DFT results

- the reaction HCOOH* → HCOO* + H* on Ru(0001) precovered with 1.3 dmbd per nm², 1.59 nm² cell, dmbd: 2,3-dimethylbutadiene: r2SCAN+rVV10//rev-vdW-DF2 (remark: the same calculation in rev-vdW-DF2 missed its lab check on clean surfaces' barriers) barrier height from the adsorbed reactant to the transition state 0.22 eV, transition-state energy relative to the separately adsorbed products 1.52 eV
- reaction Mo(C6H6)* → Mo(cyclo[CCHCHCHCHCH])* + H* on Mo/Si-terminated tetragonal MoSi2(110): r2SCAN+rVV10//rev-vdW-DF2 (remark: the same calculation in rev-vdW-DF2 missed its lab check) barrier height from the adsorbed reactant to the transition state 1.11 eV
- reaction TiI* → Ti* + I* on Al-terminated γ-TiAl(110) precovered with 17.5 Al per nm², surface cell area 1.37 nm²: r2SCAN+rVV10//rev-vdW-DF2 (remark: the same calculation in rev-vdW-DF2 missed its lab check on clean surfaces' barriers; the slab's lower magnetic state isn't used) barrier height from the adsorbed reactant to the transition state 1.10 eV, transition-state energy relative to the separately adsorbed products 0.44 eV, transition-state energy relative to that on the clean surface, both referenced to the gas phase 0.14 eV
- the reaction HfBr3* → HfBr2* + Br* on Si-terminated HfSi(210) (axes b < c < a): r2SCAN+rVV10//rev-vdW-DF2 (remark: the same calculation in rev-vdW-DF2 missed its lab check; the saddle has no imaginary mode on a rigid slab) barrier height from the adsorbed reactant to the transition state 0.71 eV